First-principles data

orthorhombic Zn₂NiSc₃ (Cmmm); r2SCAN; nearest neighbours (Sc–Ni): 2.70 Å; nearest neighbours (Sc–Zn): 2.85 Å
tetragonal Pd₃CoTi₈ (P4/mmm); r2SCAN; nearest neighbours (Ti–Co): 2.62 Å; nearest neighbours (Ti–Pd): 2.73 Å
orthorhombic Al₁₄GaSi (Amm2); r2SCAN; nearest neighbours (Al–Si): 2.79 Å; nearest neighbours (Al–Al): 2.80 Å; nearest neighbours (Ga–Al): 2.80 Å
Au3Ga2Sn (Pmma); r2SCAN; nearest neighbours (Au–Ga): 2.63 Å; nearest neighbours (Au–Sn): 2.87 Å
orthorhombic ordered ScIn₀.₅Al₂.₅ (Amm2); r2SCAN; nearest neighbours (Al–Al): 2.79 Å; nearest neighbours (In–Al): 2.86 Å; nearest neighbours (Sc–Al): 2.89 Å
SrCoZnGe2 (I-4m2); r2SCAN; nearest neighbours (Co–Ge): 2.50 Å; nearest neighbours (Zn–Ge): 2.50 Å; nearest neighbours (Sr–Ge): 3.25 Å
monoclinic YDyRb₂S₄ (P2/m); r2SCAN+rVV10; nearest neighbours (Dy–S): 2.76 Å; nearest neighbours (Y–S): 2.76 Å; nearest neighbours (Rb–S): 3.29 Å
tetragonal MgLaGeF (P4/nmm); r2SCAN; nearest neighbours (La–F): 2.60 Å; nearest neighbours (Mg–Ge): 2.73 Å